Simulation summary

compound, symmetry, case, functional, remark, result
one Nb atom on free-standing graphene with a divacancy whose 4 rim atoms are replaced by N and O in turn, -, -, r2SCAN+rVV10, this method missed its lab check, "binding strength at the deepest site, measured from the isolated atom (positive if bound) 6.51 eV; energy at the penetration transition state, referenced to the free atom -3.63 eV; E_f at the lowest-energy site (μ_Nb = bulk Nb) 0.25 eV; relative energy of the pass-through transition state (zero: Nb atom in its bulk) 3.13 eV; relative energy of the deepest site (zero: adatom on pristine sheet) -5.27 eV; energy relative to an adatom on the pristine sheet at the transition state for passing through -2.39 eV"
"single Mg atom on a pristine 2D InSe sheet, one monolayer thick and freestanding", -, -, HSE06+rVV10 on r2SCAN+rVV10 geometries, the same calculation in r2SCAN+rVV10 missed its lab check; may not be converged; a lower state that displaces an atom of the sheet isn't counted, "binding strength at the deepest site, measured from the isolated atom (positive if bound) 0.34 eV"
Ru, P63/mmc, "Si_Ru–Si_Ru defect pair, 4.33 Å pair in a 96-site cell, parent sites 4.27 Å apart, 3 host atoms common to both first shells", RPBE on rescaled r2SCAN geometries, "the same calculation in r2SCAN missed its lab check on indium's pairs in Cu and Ag; the interaction reaches far, so further shells and periodic images may matter", binding energy (positive for attraction) -0.289 eV
intermetallic CuAl2, I4/mcm, "Si_Cu-O_i pair, θ phase, 96-atom host supercell", r2SCAN, not checked against measurements; the lone Si has another site of nearly the same energy, E_bind for the most energetically favourable geometry found (positive if bound) 0.007 eV
single Ca atom on suspended single-layer 1T-HfS2 with one V_S in the top face, -, -, rev-vdW-DF2 on r2SCAN+rVV10 geometries, the same calculation in r2SCAN+rVV10 missed its lab check; a site away from the opening is lower, "binding strength at the deepest site, measured from the isolated atom (positive if bound) 3.08 eV; relative energy of the deepest site (zero: adatom on pristine sheet) 0.39 eV"
Mo, Im-3m, "Ru_Mo-N_i pair, supercell: 108 sites, separation: 1.93 Å, shared host neighbors: none, Mo neighbors of N: 5", r2SCAN, "not checked against measurements; the interaction reaches far, so further shells and periodic images may matter", binding energy (positive for attraction) 0.241 eV
Ir, Fm-3m, "Mn_Ir-H_i pair, supercell of 108 sites, pair distance 1.76 Å, 3 shared host neighbours, H with 3 neighbouring Ir", r2SCAN, not checked against measurements, binding energy (positive for attraction) 0.116 eV
one N guest atom on free-standing monolayer 1H-WS2 with a top-and-bottom pair of V_S (closest possible), -, -, rev-vdW-DF2 on r2SCAN+rVV10 geometries, barely checked against measurements, "energy released on binding the free atom at its most stable site 6.58 eV; relative energy at the most stable site, ½ N2 reference -1.47 eV; ΔE vs a pristine-sheet adatom (deepest site) -5.34 eV"
one strontium atom on free-standing monolayer 1H-WS2 with oxygen in place of one sulfur of the upper face, -, -, HSE06+rVV10 on r2SCAN+rVV10 geometries, the same calculation in r2SCAN+rVV10 missed its lab check, "binding strength at the deepest site, measured from the isolated atom (positive if bound) 1.78 eV; energy at the penetration transition state, referenced to the free atom 7.28 eV; relative energy of the deepest site (zero: adatom on pristine sheet) -0.74 eV; energy relative to an adatom on the pristine sheet at the transition state for passing through 8.33 eV"
one Nb atom on a free-standing trigonal-prismatic (1H) MoSe2 monolayer with two adjacent Se top-bottom pairs missing, -, -, HSE06+rVV10 on r2SCAN+rVV10 geometries, "the same calculation in r2SCAN+rVV10 missed its lab check; at its deepest site the atom has taken the place of one Mo, which it pushed off", "binding strength at the deepest site, measured from the isolated atom (positive if bound) 6.80 eV; relative energy of the deepest site (zero: adatom on pristine sheet) -4.53 eV"
"single C atom on free-standing graphene, V6 pore, 6 rim C–H terminations (one H per rim atom)", -, -, RPBE-D3(0) on r2SCAN+rVV10 geometries, barely checked against measurements; a lower site may be missing; a lower state that displaces an atom of the sheet isn't counted, energy released on binding the free atom at its most stable site 3.93 eV; ΔE vs a pristine-sheet adatom (deepest site) -2.80 eV
"single V atom on unsupported 1H-phase WSe2 monolayer with a W vacancy and three of the Se atoms bonded to it also missing, cut from the upper face", -, -, HSE06+rVV10 on r2SCAN+rVV10 geometries, the same calculation in r2SCAN+rVV10 missed its lab check, "binding strength at the deepest site, measured from the isolated atom (positive if bound) 5.31 eV; relative energy of the deepest site (zero: adatom on pristine sheet) -4.09 eV"
Al, Fm-3m, "Ru-Ru pair (Ru on Al's site), 108-site supercell, 3.12 Å apart, on lattice sites 2.82 Å apart, sharing 4 host neighbours", PBEsol on rescaled r2SCAN geometries, "the same calculation in r2SCAN missed its lab check on indium's pairs in Cu and Ag; the interaction reaches far, so further shells and periodic images may matter; may not be converged with the k-mesh", binding energy (positive for attraction) 0.084 eV
Ag, Fm-3m, "substitutional In-Mn pair (both on Ag sites), supercell size: 108 sites", r2SCAN, this method missed its lab check on indium's pairs in Cu and Ag, E_bind for the most energetically favourable geometry found (positive if bound) 0.006 eV
"Cs single atom + V_S(top) + V_S(bottom), nearest pair, in free-standing 1T-TiS2 monolayer", -, -, rev-vdW-DF2 on r2SCAN+rVV10 geometries, the same calculation in r2SCAN+rVV10 missed its lab check; the empty opening is metastable, "binding strength at the deepest site, measured from the isolated atom (positive if bound) 3.14 eV; energy at the penetration transition state, referenced to the free atom -0.04 eV; relative energy of the deepest site (zero: adatom on pristine sheet) 0.26 eV; energy relative to an adatom on the pristine sheet at the transition state for passing through 3.36 eV"
single Zr atom on suspended single-layer 1T-PtS2 with one V_S in the top face, -, -, rev-vdW-DF2 on r2SCAN+rVV10 geometries, "the same calculation in r2SCAN+rVV10 missed its lab check; at its deepest site the atom has taken the place of one Pt, which it pushed off; a lower state that displaces an atom of the sheet isn't counted", "binding strength at the deepest site, measured from the isolated atom (positive if bound) 7.89 eV; relative energy of the deepest site (zero: adatom on pristine sheet) -2.16 eV"
Ca adatom on free-standing 1H-MoTe2 monolayer with a Mo monovacancy, -, -, RPBE on r2SCAN+rVV10 geometries, the same calculation in r2SCAN+rVV10 missed its lab check, "binding strength at the deepest site, measured from the isolated atom (positive if bound) 4.04 eV; energy at the penetration transition state, referenced to the free atom -1.60 eV; relative energy of the deepest site (zero: adatom on pristine sheet) -3.58 eV; energy relative to an adatom on the pristine sheet at the transition state for passing through -1.14 eV"
"1H-WSe2 monolayer, free-standing, with two side-by-side Se vacancies in the upper Se plane and one Ga atom", -, -, rev-vdW-DF2 on r2SCAN+rVV10 geometries, the same calculation in r2SCAN+rVV10 missed its lab check, "binding strength at the deepest site, measured from the isolated atom (positive if bound) 2.07 eV; energy at the penetration transition state, referenced to the free atom 1.29 eV; relative energy of the deepest site (zero: adatom on pristine sheet) -1.11 eV; energy relative to an adatom on the pristine sheet at the transition state for passing through 2.25 eV"
one Mg atom on free-standing monolayer 1H-MoSe2 with a vacancy of one Mo and three of its Se neighbours (cut from the upper face), -, -, r2SCAN+rVV10, this method missed its lab check, "binding strength at the deepest site, measured from the isolated atom (positive if bound) 2.77 eV; energy at the penetration transition state, referenced to the free atom -2.46 eV; E_f at the lowest-energy site (μ_Mg = bulk Mg) -0.96 eV; relative energy of the pass-through transition state (zero: Mg atom in its bulk) -0.65 eV; relative energy of the deepest site (zero: adatom on pristine sheet) -2.34 eV; energy relative to an adatom on the pristine sheet at the transition state for passing through -2.04 eV"
one Cl atom on suspended single-layer 1H-MoS2 with one upper-face S replaced by O, -, -, r2SCAN+rVV10, barely checked against measurements, "energy released on binding the free atom at its most stable site 0.83 eV; relative energy at the most stable site, ½ Cl2 reference 0.46 eV; ΔE vs a pristine-sheet adatom (deepest site) 0.00 eV"
one Si atom on free-standing graphene with a trivacancy, -, -, rev-vdW-DF2 on r2SCAN+rVV10 geometries, barely checked against measurements, energy released on binding the free atom at its most stable site 7.69 eV; ΔE vs a pristine-sheet adatom (deepest site) -7.01 eV
"one Ga atom on free-standing monolayer 1T-PtSe2 with two Se vacancies, one in each face and as close as they can be", -, -, r2SCAN+rVV10, this method missed its lab check; may not be converged, "binding strength at the deepest site, measured from the isolated atom (positive if bound) 4.26 eV; energy at the penetration transition state, referenced to the free atom -3.25 eV; E_f at the lowest-energy site (μ_Ga = bulk Ga) -1.23 eV; relative energy of the pass-through transition state (zero: Ga atom in its bulk) -0.22 eV; relative energy of the deepest site (zero: adatom on pristine sheet) -2.50 eV; energy relative to an adatom on the pristine sheet at the transition state for passing through -1.49 eV"
Cu, Fm-3m, "substitutional-interstitial V-O pair (V on the Cu site), supercell of 108 sites, pair distance 1.80 Å, 4 shared host neighbours, O with 5 neighbouring Cu", PBEsol on rescaled r2SCAN geometries, not checked against measurements, binding energy (positive for attraction) 1.163 eV
one Y atom on free-standing monolayer 1H-MoSe2 with a vacancy of one Mo and three of its Se neighbours (cut from the upper face), -, -, r2SCAN+rVV10, this method missed its lab check, "binding strength at the deepest site, measured from the isolated atom (positive if bound) 6.81 eV; energy at the penetration transition state, referenced to the free atom -6.08 eV; E_f at the lowest-energy site (μ_Y = bulk Y) -2.48 eV; relative energy of the pass-through transition state (zero: Y atom in its bulk) -1.75 eV; relative energy of the deepest site (zero: adatom on pristine sheet) -4.66 eV; energy relative to an adatom on the pristine sheet at the transition state for passing through -3.93 eV"
single F atom with free-standing graphene containing one Stone-Wales defect, -, -, r2SCAN+rVV10, barely checked against measurements, "energy released on binding the free atom at its most stable site 2.48 eV; relative energy at the most stable site, ½ F2 reference -1.64 eV; ΔE vs a pristine-sheet adatom (deepest site) -0.97 eV"
single Mn atom on unsupported monolayer hexagonal BN with one B vacancy at 4% equibiaxial tensile strain, -, -, RPBE on r2SCAN+rVV10 geometries, the same calculation in r2SCAN+rVV10 missed its lab check, "binding strength at the deepest site, measured from the isolated atom (positive if bound) 7.78 eV; energy at the penetration transition state, referenced to the free atom -7.49 eV; relative energy of the deepest site (zero: adatom on pristine sheet) -7.86 eV; energy relative to an adatom on the pristine sheet at the transition state for passing through -7.56 eV"
one Nb atom on free-standing monolayer 1H-MoS2 with Nb in place of one Mo, -, -, r2SCAN+rVV10, this method missed its lab check; a lower state that displaces an atom of the sheet isn't counted, "binding strength at the deepest site, measured from the isolated atom (positive if bound) 3.93 eV; E_f at the lowest-energy site (μ_Nb = bulk Nb) 2.83 eV; relative energy of the deepest site (zero: adatom on pristine sheet) -1.27 eV"
NiSi (nickel silicide), Pnma, "Pt_Ni-H_i pair, MnP structure, 96-atom host supercell", RPBE on rescaled r2SCAN geometries, not checked against measurements, E_bind for the most energetically favourable geometry found (positive if bound) 0.025 eV
isolated Cl atom on unsupported graphene with a DV defect, -, -, r2SCAN+rVV10, barely checked against measurements, "energy released on binding the free atom at its most stable site 1.40 eV; relative energy at the most stable site, ½ Cl2 reference -0.11 eV; ΔE vs a pristine-sheet adatom (deepest site) -0.52 eV"
intermetallic RuAl, Pm-3m, "N-O interstitial pair, CsCl type structure, 108-site supercell, 4.22 Å apart, sharing 1 host neighbour, N beside 2 Al and 4 Ru, O beside 2 Al and 3 Ru", r2SCAN, "not checked against measurements; the interaction reaches far, so further shells and periodic images may matter", binding energy (positive for attraction) -0.086 eV
one Sr atom on a free-standing 1H-MoTe2 monolayer with a top-bottom Te vacancy pair at the closest possible separation, -, -, RPBE on r2SCAN+rVV10 geometries, the same calculation in r2SCAN+rVV10 missed its lab check, "binding strength at the deepest site, measured from the isolated atom (positive if bound) 2.60 eV; energy at the penetration transition state, referenced to the free atom -0.64 eV; relative energy of the deepest site (zero: adatom on pristine sheet) -2.18 eV; energy relative to an adatom on the pristine sheet at the transition state for passing through -0.22 eV"
one Re atom on a free-standing 1H-MoTe2 monolayer with a top-bottom Te vacancy pair at the closest possible separation, -, -, RPBE on r2SCAN+rVV10 geometries, the same calculation in r2SCAN+rVV10 missed its lab check, "binding strength at the deepest site, measured from the isolated atom (positive if bound) 4.75 eV; relative energy of the deepest site (zero: adatom on pristine sheet) -4.01 eV"